Calculated properties

compound; symmetry; case; functional; electronic DOS in a window of about ±0.4 eV centered on the Fermi energy [states/eV per atom]
WCr4Ga; F-43m; -; MVS; 0.674
MgTi2Sn; P4/mmm; lead substitutional on magnesium, x_Pb = 25%; HISS; 0.474